Calculated properties

compound & system & functional & length of the reacting Ni–Cl bond in the first reactant [Å] & Mayer bond order of the reacting Ni-Cl bond in the first reactant & Ni Hirshfeld charge (first reactant) [e] & R_Si–N (reacting bond in reactant 2) [Å] & BO_Mayer(Si–N) of the reacting bond in reactant 2 & Hirshfeld charge at the Si center of the second reactant [e] \\
\hline
gas-phase ligand exchange Ni(tmeda)Cl2 + SiH3N(CH3)2 → Ni(N(CH3)2)(tmeda)Cl + SiH3Cl & tmeda: tetramethylethylenediamine & ωB97X-D3(BJ) & 2.21 & 0.83 & 0.28 & 1.72 & 1.11 & 0.34 \\